Calculated properties

amorphous mixed oxide of indium, gallium and zinc in the atomic proportions 3:2:1, O atom (neighbours Ga at 1.85 Å (which has 4 O), In at 2.07 Å (4 O), In at 2.22 Å (5 O); 2.97 Å from the defect) at an O vacancy holding one H (charge 0; as H on metal; the missing O was bonded to 4 In; nearest metals In at 2.1 Å, In at 2.1 Å, In at 2.1 Å, In at 2.6 Å and In at 2.9 Å) by HSE06 on r2SCAN geometries (remark: a learned potential made the glass; it may ionize in a larger cell; this form is never the stable one in HSE06) => integrated s spin density within the atom's PAW sphere 0.002 electrons, l = 1 projected spin population in the atom's PAW augmentation sphere 0.048 electrons
a-GaZnO (Ga:Zn = 1:5), Zn atom (neighbours O at 1.89 and 1.97 Å; H at 1.58 Å; nearest metal Zn at 3.16 Å; 1.58 Å from the defect) at an O vacancy with one H 2.4 Å away (charge 0; as H on metal; the missing O was bonded to 1 Ga and 3 Zn; the metals nearest to the vacant site are Ga at 1.7 Å, Zn at 2.1 Å, Zn at 2.1 Å, Zn at 2.5 Å and Ga at 3.2 Å) by LAK on r2SCAN geometries (remark: a learned potential made the glass; this form is never the stable one in HSE06) => integrated s spin density within the atom's PAW sphere -0.004 electrons, l = 1 projected spin population in the atom's PAW augmentation sphere 0.010 electrons, spin-up minus spin-down d occupation in the atom's PAW sphere 0.011 electrons
a-GaZnO (Ga:Zn = 1:2), O atom (neighbours Ga at 1.83 Å (which has 3 O), Ga at 1.88 Å (4 O), Zn at 1.96 Å (4 O); 3.01 Å from the defect) at an O vacancy holding one H (charge 0; as H on metal; the missing O was bonded to 2 Ga and 1 Zn; nearest metals Zn at 1.7 Å, Ga at 2.1 Å, Ga at 2.1 Å, Ga at 3.4 Å and Zn at 3.4 Å) by DFT (r2SCAN) (remark: a learned potential made the glass; it may ionize in a larger cell; this form is never the stable one in HSE06) => integrated s spin density within the atom's PAW sphere 0.007 electrons, l = 1 projected spin population in the atom's PAW augmentation sphere 0.036 electrons
amorphous mixed oxide of indium, gallium and zinc in the atomic proportions 3:1:1, O atom (neighbours Ga at 1.87 Å (which has 4 O), In at 2.13 Å (5 O), In at 2.20 Å (4 O); 3.24 Å from the defect) at an O vacancy holding one H (charge 0; as H on metal; the missing O was bonded to 2 In and 1 Zn; nearest metals In at 1.9 Å, Zn at 2.0 Å, In at 2.5 Å, Ga at 3.3 Å and In at 3.5 Å) by HSE06 on r2SCAN geometries (remark: a learned potential made the glass; it may ionize in a larger cell; this form is never the stable one in HSE06) => integrated s spin density within the atom's PAW sphere 0.005 electrons, l = 1 projected spin population in the atom's PAW augmentation sphere 0.045 electrons